According to r2SCAN+rVV10, the reaction O-H* + (O)2WF4* → (O)3WF3* + HF (later ligand exchange; following O-H* + WF6 → O-WF5* + HF and then O-H* + O-WF5* → (O)2WF4* + HF; the grafted W is bonded to two O of the surface) on amorphous SiO2 with 4.1 OH per nm² (1.45 nm² cell) (remark: one patch of a glass that a learned potential made) has a net Bader charge of the reacting O atom at the saddle point of -1.46 e, a net Bader charge of the reacting H atom at the saddle point of 0.75 e, a net Bader charge of the reacting W atom at the saddle point of 3.34 e and a net Bader charge of the reacting F atom at the saddle point of -0.74 e.